DFT results

Compound	Symmetry	Case	Theory	Result
Mn2Pt9Sn	P4/mmm, No. 123	neutral vacant platinum site (site 4 of 4), periodic cell with 24 atoms	r²SCAN-L	density of states N(E) averaged over approximately E_F ± 0.4 eV 0.683 states/eV per atom; spin polarization ratio near the Fermi energy 17.57 %; total magnetic moment per cell 17.62 μB; maximum site-projected spin moment 3.965 μB
Fe3Ni4Ga	Fmmm, No. 69	-	r²SCAN	density of states N(E) averaged over approximately E_F ± 0.4 eV 0.599 states/eV per atom; spin polarization ratio near the Fermi energy -48.06 %; maximum site-projected spin moment 3.043 μB
delafossite PdCoO2	R-3m	-	MGGAC	density of states N(E) averaged over approximately E_F ± 0.4 eV 0.146 states/eV per atom
PdNb2S6	C2/m, No. 12	-	r²SCAN	density of states N(E) averaged over approximately E_F ± 0.4 eV 0.135 states/eV per atom
Sr3Rh7Cu2	C2/m, No. 12	neutral vacant copper site, periodic cell with 36 atoms	PBEsol	density of states N(E) averaged over approximately E_F ± 0.4 eV 1.190 states/eV per atom
Ni2Au3CuSn6	P-3m1, No. 164	neutral vacant tin site (site 1 of 3), periodic cell with 36 atoms	r²SCAN+SOC	density of states N(E) averaged over approximately E_F ± 0.4 eV 0.404 states/eV per atom
Cu3InO6	C2/m, No. 12	-	HSE06	density of states N(E) averaged over approximately E_F ± 0.4 eV 0.004 states/eV per atom; maximum site-projected spin moment 1.087 μB
ordered In0.2Ga0.8As0.6Sb0.4	R3m, No. 160	-	mTASK	density of states N(E) averaged over approximately E_F ± 0.4 eV 0.020 states/eV per atom